Computed values

Q: What does GGA-PBEsol give for La$_3$Ga (P4/mmm)?
A: The elastic constant C13 is 31.36 GPa, the elastic constant C33 is 35.81 GPa, the elastic constant C44 is 33.05 GPa, the Poisson's ratio (Hill average) is 0.292, the longitudinal speed of sound in a polycrystal is 2.894 km/s and the transverse speed of sound in a polycrystal is 1.569 km/s.

Task: estimate the r²SCAN result for Fr$_3$RbCu$_4$ (Pmmm) (+1% biaxial strain in (001), no Poisson relaxation).
Answer: mean distance to the nearest neighbour 3.696 Å, shortest distance from Cu to its first shell of neighbours 3.627 Å and longest distance from Cu to its first shell of neighbours 4.431 Å

Task: estimate the r²SCAN result for Tl2Ni3Se4 (Fmmm).
Answer: energy of formation -0.39 eV/atom

Task: estimate the PET-OMat-S (machine-learned potential) result for WZn$_{12}$ (Im-3).
Answer: bulk modulus 81 GPa

Task: estimate the HSE06 result for Mn$_2$Pt$_3$Au$_3$ (Pmmm).
Answer: calculated band gap 0.00 eV

Task: estimate the r2SCANh result for stannite Cu$_2$CdSnS$_4$.
Answer: calculated smallest direct gap 1.045 eV
Experiment gives it a band gap of 1.24 eV (stannite, 300 K, direct, average or recommended value).

Q: What does optB88-vdW give for TiIr$_2$ (Pnma)?
A: The energy of formation is -0.77 eV/atom.

Task: estimate the r²SCAN result for KLiCrO$_4$ (I-4).
Answer: calculated band gap 3.15 eV